DFT results

crystal, symmetry, system, method, electronic density of states near the Fermi level (within about 0.2 eV) [states/eV per atom], DOS spin polarization near E_F [%], maximum spin magnetic moment on a single atom [μ_B]
Sc5MnCu4, P4/mmm, "(110) surface, 9.0 Å film", DFT-HSE06, 0.634, -4.28, 4.170